clean Cu(111) + 13.7 H/nm², recoil ejection of CuH from the surface, CuH with its shared ligands kicked outward normal to the surface, its Cu bonded to 9 surface Cu and 2 surface H atoms, its H atoms making 2 bonds to surface Cu, Cu 0.79 Å under the uppermost atom, 0.66 nm², 0 K by r²SCAN => mean Bader charge of the Cu bonded to it (before the kick) 0.11 e, mean Bader charge of the H bonded to it (before the kick) -0.25 e